Computed values

According to DFT-PBEsol, antimony at the tin position in VFe$_{2}$Sn (Fm$\bar{3}$m, #225) (with 25% antimony) (remark: not the ground state) has a N(E) within ~0.4 eV of E$_{F}$ of 1.085 states/eV per atom, a spin polarisation in the vicinity of the Fermi level of 39.26 %, a net magnetic moment of the simulation cell (spin only) of 4.421 Bohr magnetons and a maximum site-projected spin moment of 0.735 Bohr magnetons. At the TPSS level, TaNb$_{3}$N$_{4}$ (Pmm2, #25) shows a N(E) within ~0.4 eV of E$_{F}$ of 0.196 states/eV per atom. At the optB88-vdW level, NbAl$_{12}$ (Im$\bar{3}$, #204) (remark: doubtful) shows a N(E) within ~0.4 eV of E$_{F}$ of 0.456 states/eV per atom. At the optB88-vdW level, Ti substituting for Zr (site 3 of 3) in HfZrN2 (P3m1) (16.7% Ti) shows a N(E) within ~0.4 eV of E$_{F}$ of 0.338 states/eV per atom. At the DFT-PBEsol level, a neutral silicon vacancy defect (next to 3 C) in GeSi$_{3}$C$_{3}$Sn (P3m1, #156) (simulation box of 32 atoms) shows a N(E) within ~0.4 eV of E$_{F}$ of 0.097 states/eV per atom. According to DFT (LDA), NbWS$_{2}$Se$_{2}$ (Pm, #6) has a N(E) within ~0.4 eV of E$_{F}$ of 0.384 states/eV per atom. At the DFT-PBEsol level, VN (P63/mmc) shows a N(E) within ~0.4 eV of E$_{F}$ of 0.398 states/eV per atom. At the DFT (LDA) level, indium metal (In) (Im$\bar{3}$m, #229) (remark: doubtful) shows a N(E) within ~0.4 eV of E$_{F}$ of 0.502 states/eV per atom. According to DFT-PBE, a neutral nitrogen vacancy defect in TaNbCN (R3m, #160) (simulation box of 28 atoms) has a N(E) within ~0.4 eV of E$_{F}$ of 0.329 states/eV per atom. At the DFT-PBEsol level, Li substituting for Ni (site 1 of 6) in MnFe2Pt3Ni6 (Pmm2) (8.33% Li) shows a N(E) within ~0.4 eV of E$_{F}$ of 0.832 states/eV per atom, a spin polarisation in the vicinity of the Fermi level of -25.54 %, a net magnetic moment of the simulation cell (spin only) of 27.66 Bohr magnetons and a maximum site-projected spin moment of 3.347 Bohr magnetons. At the DFT (LDA) level, Nb substituting for Re (next to 3 As, 3 Re and 3 S) in Re4As6S3 (R3m) (1 in 8) shows a N(E) within ~0.4 eV of E$_{F}$ of 0.280 states/eV per atom. At the DFT-PBEsol level, silicon at the germanium position (site 1 of 2) in G-phase Mn$_{6}$Ni$_{16}$Ge$_{7}$ (substitution level 1/7) shows a N(E) within ~0.4 eV of E$_{F}$ of 0.640 states/eV per atom, a net magnetic moment of the simulation cell (spin only) of 22.79 Bohr magnetons and a maximum site-projected spin moment of 3.517 Bohr magnetons.